Simulation summary

compound	space group	case	method	result	experiment
tetragonal yttrium disilicide (001)/cubic TmAu (100)	-	-	r2SCAN+rVV10	work of separation 2.85 J/m²; minimum atom–atom distance between film and substrate 2.71 angstrom; work function difference (film minus the substrate) 0.811 eV	-
monoclinic copper germanium selenide (010)/cubic cadmium fluoride (110)	-	-	r2SCAN+rVV10	work of separation 0.911 J/m²; minimum atom–atom distance between film and substrate 1.82 angstrom; interface dipole potential step ΔV 0.883 eV	-
P63/mmc GaSe(0001) on Fd-3m Si(110), fit 4	-	-	r2SCAN+rVV10 with HSE06 band edges	valence band step from the substrate to the film -0.223 eV; conduction band step from the substrate to the film 0.455 eV	the interface of Si with GaSe: valence band offset = 0.74 eV (Si's edge is the higher, amorphous Si on cleaved GaSe, photoemission), conduction band offset = 0.2 eV (in size, amorphous Si on cleaved GaSe, photoemission)
GaGeO3	P21/c	(111) surface	r2SCAN	surface energy γ 0.64 J/m²	-
trigonal Ti6O (0001)/paraelectric barium aluminate (0001)	-	-	r2SCAN+rVV10	minimum atom–atom distance between film and substrate 2.02 angstrom; interface dipole potential step ΔV 1.88 eV	-
Ni3P	I-4	-	r2SCAN	W_adh with Cu(111) (DFT, r²SCAN) 2.42 J/m²; interface energy γ_int with the (111) face of copper from r²SCAN 0.59 J/m²; adhesion-to-cohesion ratio for contact with copper (111) at the r²SCAN level 0.772	-
orthorhombic lithium triborate (100)/cubic barium stannate (110) interface	-	-	r2SCAN+rVV10 with HSE06 band edges	valence band step from the substrate to the film 0.0575 eV; conduction band step from the substrate to the film 5.89 eV	-
PtTeSe/Mo0.5W0.5S2 bilayer	-	-	r2SCAN+rVV10 with HSE06 band edges	conduction band step from the bottom layer to the top layer -0.494 eV	-
rock-salt terbium monotelluride (100)/cubic titanium carbide (100)	-	-	r2SCAN+rVV10	work of separation 1.34 J/m²; minimum atom–atom distance between film and substrate 2.39 angstrom; work function difference (film minus the substrate) -1.27 eV	-
palladium (001)/β-gallia-type gallium oxide (100)	-	-	r2SCAN+rVV10 with HSE06 band edges	electron Schottky barrier 0.914 eV	Pd on Ga2O3 (β): Schottky barrier for electrons = 1.27 eV (1.1e+17 carriers per cm³, n-type, e-beam evaporated contact, ideality factor 1.05, I-V)
rhombohedral LaCuO2 (01-12)/cubic indium phosphide (100) interface	-	-	r2SCAN+rVV10 with HSE06 band edges	valence band step from the substrate to the film -1.49 eV; conduction band step from the substrate to the film 0.944 eV	-
P-3m1 Pd3P2S8(0001) on R-3m SnSb2Te4(0001)	-	-	r2SCAN+rVV10 with HSE06 band edges	valence band step from the substrate to the film -2.15 eV; conduction band step from the substrate to the film 0.154 eV	-